Calculated properties

[a mean-field microkinetic model on optB88-vdW//rev-vdW-DF2 (worse than guessing on published processes)] thermal ALD of CuAl on Al/Cu-terminated η2-CuAl(001) (axes b < c < a) from Cu(dmap)2, then AlCl3, then H2, doses: 10 Pa for 2 s then 100 Pa for 10 s then 100 Pa for 10 s, with 5 s purges, dmap: 1-dimethylamino-2-propoxide (remark: this model missed its lab check; growth from the precursor alone may be false; the precursor already loosens a ligand as it lands; the model has no sink for the precursor's carbon, so any that stays limits growth; saturation is unsure, as dense layers rebuild the surface; unlimited, CVD-like growth from an endless supply of gas, off the film's composition, with solid C favoured): net Al growth per cycle at 200 °C = 0.00 atoms/nm², net Cu growth per cycle at 200 °C = 0.69 atoms/nm², net Al growth per cycle at 300 °C = 0.00 atoms/nm², net Cu growth per cycle at 300 °C = 22 atoms/nm², net Al growth per cycle at 400 °C = 0.00 atoms/nm², net Cu growth per cycle at 400 °C = 710 atoms/nm²
[a mean-field microkinetic model on r2SCAN+rVV10//rev-vdW-DF2 (worse than guessing on published processes)] thermal atomic layer deposition of Ni2Al3 on the aluminum-terminated (10-11) surface of Ni2Al3 from Ni(N,N'-diisopropylacetamidinate)2 followed by Al(C2H5)3, doses: 10 Pa for 2 s then 100 Pa for 10 s, with 5 s purges, iPr-amd: N,N'-diisopropylacetamidinate (remark: this model missed its lab check; the precursor already loosens a ligand as it lands; the model has no sink for the precursor's carbon, so any that stays limits growth; saturation is unsure, as dense layers rebuild the surface; no growth of Ni2Al3, with solid AlN favoured; that may be false, as this functional puts deposition too far uphill): net Al growth per cycle at 100 °C = 0.00 atoms/nm², net Ni growth per cycle at 100 °C = 0.0063 atoms/nm²